First-principles data

According to LAK on r2SCAN geometries, an O atom (bonded to 1 In, 1 Ga and 2 Zn; to 1 In, 1 Ga and 1 Zn without the defect; 3.55 Å from the defect) at interstitial H (charge -1; as H on metal; nearest metals In at 1.8 Å, Ga at 2.8 Å, In at 3.1 Å, In at 3.1 Å and Zn at 3.2 Å) in amorphous InGaZnO4 of low density (4.75 g/cm³) (remark: such values missed their lab check; a learned potential made the glass; usually not the lowest form at this charge; the sign means little, as η is near 1) has an electric quadrupole coupling constant C_Q of the O-17 nucleus of 2.92 MHz.